At the harmonic transition-state theory on rev-vdW-DF2 level, the CH₂C(CH)CH₂* + O* → CH₂C(C)CH₂* + OH* step on the (10-11) surface of Ru (remark: this method missed its lab check on barriers) shows a common logarithm of the rate constant of the forward reaction in s⁻¹ per site, at 200 °C and unit coverages of 1.4, a common logarithm of the rate constant of the forward reaction in s⁻¹ per site, at 300 °C and unit coverages of 3.4, a common logarithm of the rate constant of the forward reaction in s⁻¹ per site, at 400 °C and unit coverages of 4.9 and a log10 k_b (s⁻¹ per site, unit coverages) at 300 °C of 3.5.
According to harmonic transition-state theory on optB88-vdW//rev-vdW-DF2, CH₃CH₂O* → CH₃CHO* + H* on Rh(111) (remark: the same calculation in rev-vdW-DF2 missed its lab check on barriers) has a base-10 logarithm of the forward reaction rate constant in s⁻¹ at 200 °C of 7.1, a base-10 logarithm of the forward reaction rate constant in s⁻¹ at 300 °C of 8.1, a base-10 logarithm of the forward reaction rate constant in s⁻¹ at 400 °C of 8.8 and a log10 k_b (s⁻¹ per site, unit coverages) at 300 °C of 6.7.
According to harmonic transition-state theory on r²SCAN+rVV10//rev-vdW-DF2, BHBr₂* → BHBr* + Br* on Mo(110) (remark: the same calculation in rev-vdW-DF2 missed its lab check on barriers; the saddle is mainly another motion than the bond's breaking) has a base-10 logarithm of the forward reaction rate constant in s⁻¹ at 200 °C of 12.2, a base-10 logarithm of the forward reaction rate constant in s⁻¹ at 300 °C of 12.2, a base-10 logarithm of the forward reaction rate constant in s⁻¹ at 400 °C of 12.2, a log10 k_b (s⁻¹ per site, unit coverages) at 300 °C of 0.7 and a common logarithm of the reaction probability per molecule striking the surface from the gas at 300 °C of 0.0.